Compound  Space group  Case  Functional  Remark  Result  measured
Bi2MoO6  Cmce  (110) surface  DFT-r2SCAN  perhaps lowered by a distortion  surface formation energy 0.58 J m-2  -
LuScFe8B2  P6/mmm  -  DFT-r2SCAN  the magnetic order is undecided  total magnetic moment per atom 0.00 μB/atom  -
Ti1 W7  Im-3m, #229  -  DFT-r2SCAN  -  cell volume per atom 15.8 A^3/atom  -
Zr2Mo2Si  C2/m  -  DFT-r2SCAN  -  ΔHf -0.42 eV per atom  -
(101) Co3 Ni1 Pt4 surface  P4/mmm, #123  -  DFT-r2SCAN  -  electron work function 4.59 eV  -
Co1 Cr3 Te6  P-31m, #162  -  DFT-r2SCAN  -  magnetocrystalline anisotropy field from self-consistent r2SCAN calculations 12.0 T; κ (magnetic hardness, r2SCAN, self-consistent) 3.71; theoretical limit of the maximum energy product (self-consistent r2SCAN) 38 kJ/m³; magnetic polarization (J = μ_0M) from r2SCAN 0.44 T  -
(101) Ag1 N1 Te1 Th1 surface  P4/nmm, #129  -  DFT-r2SCAN  -  surface formation energy 0.81 J m-2  -
Li1 Ni3 O6  C2/m, #12  -  r2SCAN+U+rVV10  -  cell volume per atom 9.7 A^3/atom  -
C1 K1 N1  P1, #1  -  DFT-r2SCAN  -  ΔHf -0.33 eV per atom  C1 K1 N1 (Fm-3m): formation enthalpy = -28.1 kcal/mol (298 K)
Pd3 Si5 Sr1  Pmmn, #59  -  DFT-r2SCAN  -  cell volume per atom 17.3 A^3/atom  -
Al2 Fe1 Ge1  Pmma, #51  -  DFT-r2SCAN  -  ΔHf -0.10 eV per atom  -
Ac1 Pb1 Pt1  P6_3/mmc, #194  -  DFT-r2SCAN  -  cell volume per atom 28.5 A^3/atom  -